Computed values

Task: estimate the r2SCAN+rVV10 result for a single Y adatom on Zn(0001).
Answer: distance to the nearest Zn atom (at the easiest hop's saddle) 2.80 Å, height above the clean surface's outermost atom (at the easiest hop's saddle) 2.16 Å, Bader charge (at the easiest hop's saddle) 1.16 e and magnitude of its Hirshfeld spin moment (at the easiest hop's saddle) 0.19 μB

Task: estimate the r2SCAN+rVV10 result for the removal of one surface atom as IrO3(g) on O-covered Ir(111) at a coverage of 7.9 O atoms/nm², starting from the clean surface (surface unit cell of 0.76 nm²) (remark: not checked against measurements; an upper bound).
Answer: removal energy (at the easiest site found, with any ligands taken from the surface) 6.46 eV

Q: What does HSE06 on r2SCAN geometries give for an In atom (bonded to 6 O; 3.95 Å from the defect) at an O vacancy with one H 2.5 Å away (charge -1; as H on metal; the missing O was bonded to 3 In; the metals nearest to the vacant site are In at 1.7 Å, In at 2.0 Å, In at 2.5 Å, In at 3.3 Å and In at 4.0 Å) in a-In₂O₃ (remark: such values missed their lab check, which had only other elements; a learned potential made the glass; it may ionize in a larger cell; metals trap two of the electrons, and in HSE06 such forms are almost never as stable as charge +1)?
A: The quadrupole coupling C_Q of ¹¹⁵In is -188 MHz.

Task: estimate the r2SCAN+rVV10 result for the band of the wag of SiH2 bonded to two Si (2 modes per cell) at the reacting site before the step H* + H* → H2(g) (with one atom from each of two neighbouring top atoms that aren't dimerised (SiH-H and SiH-H); each site atom also has an outer H) on Si(001)-2x1 with a chemisorbed H layer (2.4 nm² supercell) (remark: not checked against measurements).
Answer: infrared intensity (per cell, field normal to the surface) 0.0 km/mol

Task: estimate the PBEsol on r2SCAN geometries result for Zn on Ir's site in IrSi [Pnma] (rich limits set by the pure elements or spontaneous vacancies, ignoring other compounds) (remark: not checked against measurements).
Answer: solution energy (Ir-rich, Zn from bulk Zn) 1.02 eV and solution energy (Si-rich, Zn from bulk Zn) -0.43 eV

Q: What does optB88-vdW//rev-vdW-DF2 give for the reaction CH3NCHC(CH2)OH* → CH3NCHC(CH2)O* + H* on Ni/Si-terminated NiSi(010) (axes b < a < c) (remark: not checked against measurements)?
A: The reaction energy (each species adsorbed separately) is -0.91 eV.

Task: estimate the optB86b-vdW on r2SCAN geometries result for Na diffusion by exchange with a vacancy in ZrSi₂ [Cmcm] (on Si's site, paired with a Si vacancy, axes c < a < b, rich limits from the pure elements or spontaneous vacancy formation, competing phases ignored) (remark: the same calculation in r2SCAN missed its lab check; diffusion in real samples may be far faster).
Answer: activation energy of diffusion with equilibrium vacancies (Zr-rich) 1.13 eV and activation energy of diffusion with equilibrium vacancies (Si-rich) 2.13 eV

Q: What does r2SCAN on r2SCAN+rVV10 geometries give for a surface S atom (bonded to Ge, and to W of the adsorbate; 0.1 Å above the adsorbate-free surface's top heavy atom) beside the adsorbed product of the step S-H* + WF6 → S-WF5* + HF on Ge(100)-(2×1), with one SH and one H on each dimer, and every SH on the same side of the row (coverage 0.78 per nm²) (remark: the product may have lower forms; less sure, as electrons probably drifted into a level that the hole pulls down)?
A: The Bader charge of S (with the core hole, counting its charge) is -0.45 e.

Task: estimate the transition-state theory on r2SCAN+rVV10 result for the reaction O-Ni(acac)* + H2S → O-Ni(SH)* + Hacac (co-reactant's ligand exchange; following O-H* + Ni(acac)2 → O-Ni(acac)* + Hacac; the grafted Ni is bonded to one O and one OH of the surface) on α-cristobalite SiO2(101) with 4.9 single silanols per nm² (1.63 nm² cell) (remark: this method missed its lab check on barriers; the products lie above the transition state).
Answer: log10 of the rate of crossing the barrier in s⁻¹ (from the gas at 1 Torr, per free site, 100 °C) 4.4, log10 of the rate of crossing the barrier in s⁻¹ (from the gas at 1 Torr, per free site, 200 °C) 3.9, log10 of the rate of crossing the barrier in s⁻¹ (from the gas at 1 Torr, per free site, 300 °C) 3.5, log10 of the rate of crossing the barrier in s⁻¹ (from the gas at 1 Torr, per free site, 400 °C) 3.3, log10 of the rate constant of crossing the barrier in s⁻¹ (from the adsorbed state, 100 °C) 7.9 and log10 of the rate constant of crossing the barrier in s⁻¹ (from the adsorbed state, 200 °C) 8.9

Q: What does HSE06 on r2SCAN geometries give for an O atom (neighbours Zn at 1.95 Å (which has 4 O), Zn at 1.99 Å (4 O), Zn at 2.05 Å (4 O), Ga at 2.14 Å (4 O); 2.55 Å from the defect) at an O vacancy holding one H (charge +1; as H on metal; the missing O was bonded to 2 In, 1 Ga and 1 Zn; nearest metals Ga at 1.7 Å, In at 2.2 Å, In at 2.5 Å, Zn at 2.5 Å and Ga at 3.2 Å) in amorphous In-Ga-Zn oxide (In:Ga:Zn = 2:1:3) (remark: such values missed their lab check; a learned potential made the glass; the sign means little, as η is near 1)?
A: The quadrupole coupling C_Q of ¹⁷O is 1.43 MHz and the field-gradient asymmetry η is 0.93.

Q: What does RPBE ΔSCF on r2SCAN+rVV10 geometries give for a surface Rh atom (bonded to H and 9 Rh, and to Si of the adsorbate; 0.1 Å above the adsorbate-free surface's top heavy atom) beside reacted SiH2 (split into SiH (on Rh) and H (on Rh)) on bare Rh(111) (coverage 1.01 per nm²) (remark: its lab check passed, but had no case like this; other products may be lower)?
A: The core-level Rh 3d5/2 binding energy (from the Fermi level, calibrated to one measured line) is 307.00 eV and the core-level Rh 3d5/2 binding-energy shift (relative to the substrate's own line) is -0.22 eV.

Task: estimate the HSE06-D3(BJ)//r2SCAN+rVV10 result for the ligand transfer F* + SnCl4 → Cl* + SnFCl3, which hands Cl to the added Zr atom (originally bonded to 6 F) on β-ZrF₄(100) plus one ZrF₄ formula unit (surface unit cell of 1.54 nm²) (remark: not checked against measurements).
Answer: adsorption energy before reaction (negative if bound) -0.65 eV, reaction energy (from the separated reactants to the separated products) 0.63 eV, reaction energy (from the separated reactants to the adsorbed products, before desorption) -0.52 eV and desorption energy of the gaseous product 1.15 eV

Q: What does HSE06 give for Cu incorporated on the Ga sublattice neighboring As on the Ga site (CuGa–AsGa) in zinc-blende GaAs (ground-state structure at each charge state q)?
A: The change in formation energy at a hydrostatic volume change of -1.5% (charge 0) is -13 meV, the change in formation energy at a hydrostatic volume change of +1.5% (charge 0) is 11 meV, the change in formation energy at -2% biaxial strain in the (001) plane in the most favourable orientation (charge 0) is -32 meV, the change in formation energy at +2% biaxial strain in the (001) plane in the most favourable orientation (charge 0) is 5 meV, the change in formation energy at -1% strain under uniaxial stress along [110] in the most favourable orientation (charge 0) is -7 meV and the change in formation energy at +1% strain under uniaxial stress along [110] in the most favourable orientation (charge 0) is 2 meV.

Task: estimate the PBE0-D3(BJ)//ωB97X-D3(BJ) result for gaseous TiCl3(hmds) (name: (bis(trimethylsilyl)amido)trichlorotitanium) (remark: not checked against measurements).
Answer: vertical ionization energy 9.13 eV, adiabatic ionization energy 8.65 eV, vertical electron affinity 1.63 eV, adiabatic electron affinity 2.36 eV and anion vertical detachment energy 2.90 eV

Q: What does RPBE//r2SCAN+rVV10 give for the etch step NF3(g) → F (on 1 Zn) + F (on 2 Zn) + NF (on 1 O), with the surface's Zn-O formed, and Zn-O parted (NF3 breaking its N-F bond) on bare wz-ZnO(10-10) slab (1.34 nm² supercell) (remark: not checked against measurements; a lower path may exist)?
A: The activation barrier (from the adsorbed state) is 0.38 eV, the transition-state energy (relative to the separated reactants) is 0.57 eV, the reverse barrier is 3.02 eV and the overall barrier (largest rise from any state to a later one) is 0.57 eV.

Task: estimate the BEEF-vdW on rev-vdW-DF2 geometries result for an ordered monolayer of the thiol C7H8S (R-SH → RS* + H*, R = benzyl, H* on a surface anion) on bare rutile SnO₂(110) (surface density 2.33 molecules per nm², 1 in each cell) (remark: not checked against measurements; sensitive to the slab's thickness).
Answer: reaction energy per molecule (from the uncoated surface and the gas, negative if favourable) -1.78 eV

Task: estimate the RPBE result for tellurium interfacial diffusion at the coincidence-lattice interface of Rh(111) against Al-terminated Al₂O₃(0001) in its α phase (3:1 heterointerface supercell, azimuthal angle 30°, misfit strain of -2.2% and -2.2% accommodated in Al₂O₃) (remark: the same calculation in r2SCAN missed its lab check; an idealized interface; the cell's two interfaces act on each other across the thin layer).
Answer: energy of the substitutional Te above the most stable state of Te there 0.44 eV and energy of the pair of substitutional Te and a vacancy on Rh sites above the most stable state of Te there 0.00 eV

Task: estimate the HSE06 on r2SCAN geometries result for an In atom (bonded to 6 O; 3.73 Å from the defect) at an O vacancy holding one H (charge -1; as H on metal; the missing O was bonded to 3 In and 1 Zn; nearest metals In at 2.0 Å, In at 2.0 Å, Zn at 2.3 Å, In at 2.7 Å and Zn at 3.2 Å) in a-In–Ga–Zn–O with cation ratio In:Ga:Zn = 4:2:3 (remark: such values missed their lab check, which had only other elements; a learned potential made the glass; it may ionize in a larger cell; metals trap two of the electrons, and in HSE06 such forms are almost never as stable as charge +1).
Answer: quadrupole coupling C_Q of ¹¹⁵In -217 MHz

Task: estimate the ωB97M-V/SMD//B3LYP-D4 with no outer waters and a literature proton hydration energy result for the reaction [Hg(C₂H₈N₂)(H₂O)₃]²⁺ ⇌ [Hg(C₂H₈N₂)(OH)(H₂O)]⁺ + H₂O + H⁺ in aqueous solution (ligand, in any protonation state: ethylenediamine) (remark: this method missed its lab check; the method's mean absolute error on like measurements is 4.1 log units).
Answer: pKa at 25 °C -0.3 and standard Gibbs energy of reaction at 25 °C -1.5 kJ/mol

Q: What does transition-state theory with Eckart tunneling on r2SCAN-D4//ωB97X-D3(BJ) give for the gas-phase protolysis Ni(CH2CHCH2)Cp + CH3C(O)OH → Ni(CH2CHCH2)(CH3C(O)O) + CpH (remark: the same calculation in ωB97M-V missed its lab check on rates; part of the path wasn't followed, so the barrier may be higher)?
A: The log10 of the rate constant in cm³ molecule⁻¹ s⁻¹ (100 °C, high-pressure limit) is -21.3, the log10 of the rate constant in cm³ molecule⁻¹ s⁻¹ (200 °C, high-pressure limit) is -20.0, the log10 of the rate constant in cm³ molecule⁻¹ s⁻¹ (300 °C, high-pressure limit) is -19.1 and the log10 of the rate constant in cm³ molecule⁻¹ s⁻¹ (400 °C, high-pressure limit) is -18.5.

Q: What does r2SCAN give for Se incorporated on the P sublattice neighboring C incorporated on the P sublattice (SeP–CP) in cubic InP [F-43m] (ground-state structure at each charge state q)?
A: The lowest principal value of the elastic dipole (positive if it expands the crystal) (charge 0) is -6.6 eV, the middle principal value of the elastic dipole (positive if it expands the crystal) (charge 0) is -6.5 eV and the highest principal value of the elastic dipole (positive if it expands the crystal) (charge 0) is -5.6 eV.

Q: What does CCSD(T)//ωB97X-D3(BJ) give for the gas-phase dissociative ionization e⁻ + GeMe3(OSiH3) → GeMe2(OSiH3)⁺ + CH3 + 2 e⁻ (remark: not checked against measurements)?
A: The thermochemical threshold energy at 0 K is 9.97 eV.

Task: estimate the PBEsol at r2SCAN's lattice result for a vacancy on the N sublattice neighboring Be incorporated on the Al sublattice (VN–BeAl) in wurtzite AlN [P6₃mc] (Cs geometry, charge q = 0).
Answer: mean distance from Be to 3 N neighbours (for the defect's Be) 1.711 Å

Q: What does rev-vdW-DF2//r2SCAN+rVV10 give for the removal of one surface atom as Ta(g) on clean Ta(110) surface (surface unit cell of 0.92 nm²) (remark: not checked against measurements; an upper bound)?
A: The removal energy (at the easiest site found, with any ligands taken from the surface) is 9.70 eV.

Q: What does r2SCAN give for an In atom (neighbours O at 2.09, 2.13, 2.17, 2.32 and 2.44 Å; H at 1.79 Å; nearest metal Ga at 2.98 Å; 1.79 Å from the defect) at an O vacancy holding one H (charge 0; as H on metal; the missing O was bonded to 2 In and 1 Ga; nearest metals Ga at 1.9 Å, In at 2.3 Å, Zn at 2.7 Å, In at 2.7 Å and In at 3.6 Å) in amorphous InGaZnO4 (cooled at 270 K/ps) (remark: not checked against measurements; a learned potential made the glass; it may ionize in a larger cell; this method's Ga and In couplings were 30 to 70% too small in two measured radicals; the isotropic part lacks core polarization; this form is never the stable one in HSE06)?
A: The isotropic ¹¹⁵In hyperfine coupling is 62.0 MHz, the principal ¹¹⁵In hyperfine value (smallest in size) is 55.1 MHz, the principal ¹¹⁵In hyperfine value (middle in size) is 56.6 MHz and the principal ¹¹⁵In hyperfine value (largest in size) is 74.4 MHz.

Task: estimate the B3LYP-D4/C-PCM result for Ti–N bond scission by HCl(aq) in the TiF₃-NH₂ cluster model of an oxidized Ti nitride surface (3 extra explicit H2O, [preassociated etchant] = 1 M, via initial coordination of the entering group to the metal) (remark: this method missed its lab check; the metal has fewer neighbors than in many solids, so may react far more easily than its film; the metal may hold too few waters; ωB97M-V's barriers on metals are below measured ones).
Answer: Gibbs energy rise at 25 °C (between the two points that set ωB97M-V's barrier) 57.0 kJ/mol

Task: estimate the r2SCAN+rVV10 result for Co on Cu(111)-supported pseudomorphic bilayer Ru (one adatom) (remark: this method missed its lab check on metal adatoms; the adatom is partly embedded, or the surface buckles under it; probably depends on the cell's size; the slab's magnetism may be an artefact; the added element's arrangement is assumed).
Answer: adsorption energy from the free atom (negative if bound) -6.457 eV

Q: What does optB88-vdW//rev-vdW-DF2 give for H loss from adsorbed HCN to give CN* and H* on Al/Co-terminated CoAl(110) with 14.3 atoms/nm² of predeposited Al (0.91 nm² surface supercell) (remark: not checked against measurements)?
A: The reaction energy (each species adsorbed separately) is -0.04 eV.

Task: estimate the PBEsol result for AlN (wurtzite), In content 16.7% and La content 16.7% of cation sites (zero stress, one Al₃₂In₈La₈N₄₈ SQS supercell, coherent switching path through the planar layered-hexagonal structure) (remark: not checked against measurements).
Answer: switching barrier 286.8 meV per formula unit, energy of the reversed state relative to the start, with the dopants left in place -0.3 meV per formula unit and spontaneous polarization (half the charge switched along c) 116.7 μC/cm²

Task: estimate the HSE06 ΔSCF on r2SCAN+rVV10 geometries result for a surface Al atom (bonded to 5 O; 1.7 Å below the adsorbate-free surface's top heavy atom) beside the adsorbed product of the step WF5* → WF4* + F* (earlier: WF6 dissociates at its bond to F) on clean α-Al₂O₃(0001) surface (at a coverage of 0.73/nm²) (remark: its lab check passed, but had no case like this; the product may have lower forms).
Answer: core-level Al 2p3/2 binding-energy shift (relative to the substrate's own line) 0.91 eV

Q: What does HSE06 give for hydrogen interstitial (H_i) in a-In-Al-Zn-O with In:Al:Zn = 3:1:2 (Δμ = 0 relative to ½H₂, EF = CBM, sample 6 with 154 atoms) (remark: a learned potential made the glass; not checked against measurements; includes a lasting rearrangement of the glass)?
A: The formation energy at the most stable site (charge -1, as a hydroxyl beside two trapped electrons) is -0.02 eV.

Task: estimate the harmonic transition-state theory on r2SCAN+rVV10//rev-vdW-DF2 result for the reaction Al(CH3)3* → Al(CH3)2* + CH3* on Al-terminated RuAl(100) precovered with 1.9 dmbd per nm² (1.61 nm² cell, dmbd: 2,3-dimethylbutadiene) (remark: the same calculation in rev-vdW-DF2 missed its lab check on clean surfaces' barriers; the program warned about an electronic state).
Answer: log10 of the backward rate constant in s⁻¹ (300 °C, per site at unit coverages) 0.6